formula, system, theory, remark, "Zn 2p3/2 core-level binding energy (CLBE, from the surface's pre-adsorption vacuum level, aligned to one measured peak) [eV]"
"InGaZnO4 (amorphous, 6.9 surface OH per nm²)", "surface Zn atom (bonded to 4 O; 2.6 Å below the adsorbate-free surface's top heavy atom) beside the adsorbed product of the step O-H* + O-Mg(C5H5)* → (O)2Mg* + CpH (earlier: MgCp2 binds at O-H and loses Cp as CpH), surface concentration Γ = 0.86 nm⁻²", r2SCAN ΔSCF on r2SCAN+rVV10 geometries, "its lab check passed, but had no case like this; one small patch, and a learned potential made the glass; the surface is metastable, as it has a lower form; its calibration, in a metal, may not carry over; the product may have lower forms", 1026.35